DFT results

Os3Se8 (R-3, no. 148) was studied in r²SCAN, where its G-modulus equals 74 GPa and its elastic modulus (E) equals 177 GPa.
Within r²SCAN+rVV10, ReCuAgCl6 (R3, no. 146) is found to have a G-modulus of 11 GPa and an elastic modulus (E) of 30 GPa.